First-principles data

monoclinic Gd2MoO6 (241) surface / r2SCAN+rVV10 / surface energy 1.20 J/m2
CrB-type ZrAl (010) surface / r2SCAN / surface energy 1.91 J/m2
ZrAsSe (010) surface (Immm, no. 71) / r2SCAN+rVV10 / surface energy 0.87 J/m2
Ca3SnTe4 (01-15) surface (R-3m, no. 166) / r2SCAN / surface energy 0.35 J/m2
CNSOF5 (031) surface (Pnma, no. 62) / r2SCAN+rVV10 / surface energy 0.11 J/m2
ZnInSbTe (01-15) surface (R3m, no. 160) / r2SCAN+rVV10 (remark: may be polar) / surface energy 0.62 J/m2
SrAg2Bi2 (201) surface (P4/nmm, no. 129) / r2SCAN+rVV10 / surface energy 0.69 J/m2
La3In2 (101) surface (Immm, no. 71) / r2SCAN (remark: perhaps lowered by a distortion) / surface energy 0.89 J/m2